Simulation summary

- Sr$_2$MgLi [P4mm]: hybrid DFT (HSE06) theoretical band gap 0.00 eV
- Y$_3$Sb$_2$S [P-3m1]: DFT (r2SCAN) density of states within about 0.2 eV of the Fermi level 0.277 states/eV per atom, Drude plasma energy (mean over directions) 3.357 eV, Drude plasma energy (in the basal plane) 3.719 eV, Drude plasma energy (along c) 2.480 eV, resistivity times mean free path, ρλ (mean over directions) 29.01 10⁻¹⁶ Ω m², resistivity times mean free path, ρλ (in the basal plane) 23.73 10⁻¹⁶ Ω m²
- Mg$_4$HfSiO$_8$ [F-43m]: hybrid DFT (HSE06) theoretical band gap 6.11 eV
- MgTlSbCl$_6$ [P312]: DFT-PBEsol elastic constant C13 14.16 GPa, elastic constant C33 16.94 GPa, elastic constant C44 8.19 GPa, Poisson's ratio (Hill average) 0.345, longitudinal speed of sound in a polycrystal 2.803 km/s, transverse speed of sound in a polycrystal 1.362 km/s
- LiMgZrAu [F-43m]: DFT-PBEsol theoretical smallest direct gap 0.301 eV
- PbB$_2$ZrS$_5$O [P1]: DFT (r2SCAN) energy of formation -1.16 eV per atom
- AgIrS$_2$ [R3m]: r2SCAN+D3(BJ)-ATM theoretical band gap 0.58 eV
- Pt7Ni2 [P-31m]: DFT (r2SCAN) volume 14.6 Å³ per atom
- CuSi [Immm]: hybrid DFT (HSE06) (remark: without LO-TO splitting) top optical phonon 427 cm⁻¹
- Ni3In2Ge [P6/mmm], on the lattice of Ni3In2Sn: DFT (r2SCAN) mean distance to the nearest neighbour 2.609 Å, mean distance from the Ge site to its 6 nearest neighbours 2.585 Å
- RhCu$_2$Al$_4$ [Cmmm]: DFT (LDA) (remark: without LO-TO splitting) top optical phonon 384 cm⁻¹
- CaMg$_2$Ni$_2$ [I4/mmm]: MACE-MPA-0 (machine-learned potential) (remark: without LO-TO splitting) top optical phonon 281 cm⁻¹
- Ca4InGa5Si2 [Imm2]: DFT-PBEsol volume 22.5 Å³ per atom
- InGaN$_2$ [R3m]: DFT-PBEsol volume 13.4 Å³ per atom
- Hf$_3$Ge$_3$N$_8$ [R-3m], +1.5% biaxial strain parallel to (11-20): DFT-PBEsol energy relative to the unstrained cell 6.178 meV/atom, mean in-plane stress, positive in tension 5.643 GPa
- BaAu$_2$Ga [R-3m]: hybrid DFT (HSE06) volume 26.1 Å³ per atom